Simulation summary

- AgInTe₄Zn₂ (#121): HSE06, with r2SCAN's spin-orbit correction calculated photodiode band gap 1.23 eV
- Cu₂S₃SiTeZn (#8): HSE06, with r2SCAN's spin-orbit correction calculated photodiode band gap 1.85 eV
- BiCaF₆Na (#143): HSE06, with r2SCAN's spin-orbit correction calculated photodiode band gap 5.37 eV
- pyrochlore Y2Ge2O7 (Fd-3m), wavelength: 193, thickness: 2000, diameter: 50, bias: 3, gap: G0W0, bands: semilocal: G0W0@r2SCAN, with r2SCAN's spin-orbit correction calculated photodiode band gap 5.84 eV
- CdMg₂S₃ (#43): HSE06, with r2SCAN's spin-orbit correction calculated photodiode band gap 3.60 eV
- orthorhombic BeN₂Si: HSE06, without spin-orbit coupling calculated photodiode band gap 6.50 eV
- Al₂CaO₄ (#11): HSE06, without spin-orbit coupling calculated photodiode band gap 6.89 eV
- ordered Bi₂Se₁.₅S₁.₅ (#26): HSE06, with r2SCAN's spin-orbit correction calculated photodiode band gap 1.15 eV
- Sc3MoN4 (I-43m), wavelength: 355, thickness: 2000, diameter: 80, bias: 5, gap: HSE06, bands: semilocal: HSE06, with r2SCAN's spin-orbit correction calculated photodiode band gap 1.61 eV
- ordered Mg₀.₇₅Zn₀.₂₅S (#215): HSE06, without spin-orbit coupling calculated photodiode band gap 4.10 eV
- AgBO₄Zn₂ (#121): HSE06, with r2SCAN's spin-orbit correction calculated photodiode band gap 2.05 eV
- BaO₆Pb₂Sr (#26): HSE06, with r2SCAN's spin-orbit correction calculated photodiode band gap 1.08 eV
- Ge₂OS₆Sr₂Zn (#113): HSE06, with r2SCAN's spin-orbit correction calculated photodiode band gap 3.61 eV
- pyrite-type O₂Sn, wavelength: 248, thickness: 2000, diameter: 50, bias: 3, gap: HSE06, bands: semilocal, shift: 1.9: HSE06, with r2SCAN's spin-orbit correction and a shift set by hand (remark: with an input set by hand) calculated photodiode band gap 4.56 eV
- orthorhombic AgInS₂, wavelength: 193, thickness: 2000, diameter: 50, bias: 3, gap: HSE06, bands: hse06: HSE06, with r2SCAN's spin-orbit correction calculated photodiode band gap 1.59 eV
- As₂P₃Se₉ (#14): HSE06, with r2SCAN's spin-orbit correction calculated photodiode band gap 2.20 eV
- GeHfO₄ (#88): HSE06, with r2SCAN's spin-orbit correction calculated photodiode band gap 6.23 eV
- SrYCuS3 (Pnma), wavelength: 220, thickness: 2000, diameter: 50, bias: 3, gap: HSE06, bands: semilocal: HSE06, with r2SCAN's spin-orbit correction calculated photodiode band gap 2.23 eV
- ZnIn2Te4 (I-4): HSE06, with r2SCAN's spin-orbit correction calculated photodiode band gap 1.46 eV
- AlICl2 (C2/m): HSE06, with r2SCAN's spin-orbit correction calculated photodiode band gap 4.67 eV
- BaGe₄O₉ (#150), wavelength: 193, thickness: 2000, diameter: 50, bias: 3, gap: HSE06, bands: semilocal, shift: 0.98: HSE06, with r2SCAN's spin-orbit correction and a shift set by hand (remark: with an input set by hand) calculated photodiode band gap 6.20 eV
- half-Heusler RhScTe: HSE06, with r2SCAN's spin-orbit correction calculated photodiode band gap 1.00 eV
- HfO₄Sn (#65): HSE06, with r2SCAN's spin-orbit correction calculated photodiode band gap 4.16 eV
- ordered MoTe₁.₅Se₀.₅ (#156): HSE06, with r2SCAN's spin-orbit correction calculated photodiode band gap 0.97 eV